{"compound": "monoclinic HfO₂(1̄11) hydroxylated to 2.3 bridged and 2.3 terminal OH groups/nm²", "system": "C atom (in C4H13HfN2; bonded to 3 H and N; one of 4 alike) of the adsorbed product of the step O-Hf(NMe2)3* → O-HfH(NMe2)2* + MeN=CH2 (earlier: Hf(NMe2)4 binds at O-H and loses NMe2 as HNMe2), adsorbed at an areal density of 0.76/nm²", "method": "r2SCAN ΔSCF on r2SCAN+rVV10 geometries", "remark": "not checked against measurements; the product may have lower forms", "C 1s BE shift from C attached to 3 H and one N in TDMAHf vapor [eV]": -0.34, "initial-state C 1s CLS vs C bonded to 3 H and N in Hf(NMe2)4(g) [eV]": 0.38, "electronic relaxation contribution to the carbon 1s core-electron binding energy shift relative to C bound to 3 H and N in gas-phase Hf[N(CH3)2]4 [eV]": -0.72}
{"compound": "non-crystalline SiO₂ carrying 4.1 OH per nm² of surface", "system": "C atom (in C2H6ClSi; bonded to 3 H and Si; one of 2 alike) of the adsorbed product of the step O-H* + SiMe3Cl → O-SiMe2Cl* + CH4, adsorbed at an areal density of 0.69/nm²", "method": "PBEsol ΔSCF on r2SCAN+rVV10 geometries", "remark": "not checked against measurements; one small patch, and a learned potential made the glass; the surface is metastable, as it has a lower form; the product may have lower forms", "ΔBE(C 1s) vs. C bonded to 3 H and 1 Si in Me3SiCl(g) [eV]": -0.02}
{"compound": "bare Ru(0001)", "system": "C atom (bonded to H, 2 C and Ru; one of 3 alike) of intact adsorbed (2,4-dimethylpentadienyl)(ethylcyclopentadienyl)ruthenium, coverage 0.99 per nm²", "method": "PBEsol ΔSCF on r2SCAN+rVV10 geometries", "remark": "not checked against measurements; partly dissociated, with a bond stretched by over 18%", "core-level C 1s binding-energy shift (relative to C bonded to H, 2 C and Ru in gaseous Ru(EtCp)(dmpd), 1.43, 1.43 and 2.18 Å from its heavy neighbours, after adding the adsorbate-free surface's work function) [eV]": -0.23}
{"compound": "bare W(110)", "system": "C atom (in C6H15O3Si; bonded to 3 H and C; one of 3 alike) of reacted Si(OEt)4 (split into C6H15O3Si (on W) and C2H5O (on W)), coverage 0.88 per nm²", "method": "r2SCAN ΔSCF on r2SCAN+rVV10 geometries", "remark": "not checked against measurements; other products may be lower", "core-level C 1s binding-energy shift (relative to C bonded to 3 H and C in gaseous Si(OEt)4, after adding the adsorbate-free surface's work function) [eV]": -0.60, "initial-state part of the C 1s shift (relative to C bonded to 3 H and C in gaseous Si(OEt)4, after adding the adsorbate-free surface's work function) [eV]": 1.44, "final-state (screening) part of the C 1s shift (relative to C bonded to 3 H and C in gaseous Si(OEt)4, after adding the adsorbate-free surface's work function) [eV]": -2.04}
{"compound": "clean CoSi₂(111) with the surface stacking sequence Si/Co/Si", "system": "C atom (bonded to H and 2 C, and to Si of the surface) of intact adsorbed acetylacetone (enol), adsorbed at an areal density of 0.91/nm²", "method": "r2SCAN ΔSCF on r2SCAN+rVV10 geometries", "remark": "not checked against measurements", "core-level C 1s binding-energy shift (relative to C bonded to H and 2 C in gaseous Hacac, after adding the adsorbate-free surface's work function) [eV]": -0.40, "initial-state part of the C 1s shift (relative to C bonded to H and 2 C in gaseous Hacac, after adding the adsorbate-free surface's work function) [eV]": 2.30, "final-state (screening) part of the C 1s shift (relative to C bonded to H and 2 C in gaseous Hacac, after adding the adsorbate-free surface's work function) [eV]": -2.70}
{"compound": "Si(100)-(2×1), with one F on each dimer atom", "system": "C atom (in C7H5CoO2; bonded to O and Co, and to Si of the surface) of reacted CoCp(CO)2 (inserted into a surface Si-Si bond), coverage 0.85 per nm²", "method": "r2SCAN ΔSCF on r2SCAN+rVV10 geometries", "remark": "not checked against measurements; other products may be lower", "core-level C 1s binding-energy shift (relative to C bonded to O and Co in gaseous CoCp(CO)2) [eV]": -2.14, "initial-state part of the C 1s shift (relative to C bonded to O and Co in gaseous CoCp(CO)2) [eV]": 0.61, "final-state (screening) part of the C 1s shift (relative to C bonded to O and Co in gaseous CoCp(CO)2) [eV]": -2.75}
{"compound": "adsorbate-free Mo(110)", "system": "C atom (bonded to 2 H, C and Zn, and to Mo of the surface) of intact adsorbed ZnEt2, adsorbed at an areal density of 0.89/nm²", "method": "RPBE ΔSCF on r2SCAN+rVV10 geometries", "remark": "not checked against measurements; at best metastable, as a reacted form is lower", "core-level C 1s binding-energy shift (relative to C bonded to 2 H, C and Zn in gaseous ZnEt2, after adding the adsorbate-free surface's work function) [eV]": -1.15}
{"compound": "adsorbate-free β-Si₃N₄(0001)", "system": "C atom (in C9H24HfN3; bonded to 3 H, C and Hf) of the adsorbed product of the step Hf(NEtMe)4 → Hf(NEtMe)3* + NEtMe*, adsorbed at an areal density of 0.67/nm²", "method": "PBEsol ΔSCF on r2SCAN+rVV10 geometries", "remark": "not checked against measurements; the surface is metastable, as it has a lower form; the product may have lower forms", "C 1s BE shift referenced to C attached to 3 H and one C in TEMAHf vapor [eV]": 1.42}
{"compound": "bare Rh(111)", "system": "C atom (in CH3; bonded to 3 H, and to 3 Rh of the surface) of reacted AlMe2(OiPr) (split into C4H10AlO (on Rh) and CH3 (on Rh)), coverage 1.01 per nm²", "method": "RPBE ΔSCF on r2SCAN+rVV10 geometries", "remark": "not checked against measurements; other products may be lower", "ΔE_B(C 1s) relative to C bonded to 3 H and Al in AlMe2(OiPr)(g), after adding the adsorbate-free surface's work function Φ [eV]": -0.48}
{"compound": "clean RuAl(110)", "system": "C atom (bonded to 3 H and Pt, and to 2 Ru of the surface) of intact adsorbed Pt(MeCp)Me3, adsorbed at an areal density of 1.00/nm²", "method": "RPBE ΔSCF on r2SCAN+rVV10 geometries", "remark": "not checked against measurements; partly dissociated, with a bond stretched by over 18%; at best metastable, as a reacted form is lower", "C 1s BE shift (adsorbate-free surface WF added, ref. C bonded to 3 H and Pt in MeCpPtMe3 gas) [eV]": -0.40}
{"compound": "bare Cu(111)", "system": "C atom (bonded to 3 H and O; one of 3 alike) of intact adsorbed Si(nPr)(OMe)3, coverage 0.67 per nm²", "method": "RPBE ΔSCF on r2SCAN+rVV10 geometries", "remark": "not checked against measurements", "core-level C 1s binding-energy shift (relative to C bonded to 3 H and O in gaseous Si(nPr)(OMe)3, after adding the adsorbate-free surface's work function) [eV]": -0.85}
{"compound": "non-crystalline InGaZnO₄ carrying 6.9 OH per nm² of surface", "system": "C atom (in C5HF6O2; bonded to 3 F and C; one of 2 alike) of reacted hexafluoroacetylacetone (enol) (split into C5HF6O2 (on Ga) and H (on O)), adsorbed at an areal density of 0.86/nm²", "method": "r2SCAN ΔSCF on r2SCAN+rVV10 geometries", "remark": "not checked against measurements; one small patch, and a learned potential made the glass; the surface is metastable, as it has a lower form; other products may be lower; less sure, as electrons probably drifted into a level that the hole pulls down", "C 1s photoelectron binding-energy shift ΔE_b measured from the C of a free hexafluoroacetylacetone (Hhfac) molecule that is bonded to 3 F and C at heavy-atom distances of 1.32, 1.34, 1.35 and 1.54 Å [eV]": -1.20, "final-state (screening) part of the C 1s shift (relative to C bonded to 3 F and C in gaseous Hhfac, 1.32, 1.34, 1.35 and 1.54 Å from its heavy neighbours) [eV]": -0.93}